Simulation summary

Calculations on the scandium gallium oxide Sc3GaO (space group Pm-3m) with PET-OMAD-S (machine-learned potential) yield a bulk modulus of 107 GPa. With MACE-MPA-0+D3(BJ) (machine-learned potential), we obtain for Lu2NbPO8 (space group P-42m) a bulk modulus of 176 GPa. With rVV10, we obtain for As2Sb2S3 (space group R-3m) a bulk modulus of 41 GPa. Calculations on Ti3V3C2N4 (space group P3m1) with MACE-MPA-0 (machine-learned potential) yield a bulk modulus of 278 GPa. Calculations on YTeI (space group Pmmn) with rev-vdW-DF2 yield a bulk modulus of 22 GPa. Calculations on the tungsten molybdenum nitride W5MoN6 (space group P3m1) with PBEsol yield a bulk modulus of 314 GPa. With HSE06, we obtain for Zr3InB4 (space group Pmmm) a bulk modulus of 157 GPa. With PET-OMat-S (machine-learned potential), we obtain for Cu6MgAl intermetallic (space group Fm-3m) a bulk modulus of 126 GPa. With PBEsol, we obtain for TiMoNbIr (space group F-43m) a bulk modulus of 242 GPa. Calculations on the scandium gold oxide ScAuO2 (space group R-3m) with vdW-DF2 yield a bulk modulus of 125 GPa. Calculations on TiIr2Cu intermetallic (space group I4/mmm) with PBEsol yield a bulk modulus of 260 GPa. With MACE-MPA-0 (machine-learned potential), we obtain for Ni2Ru3 (space group R-3m) a bulk modulus of 248 GPa.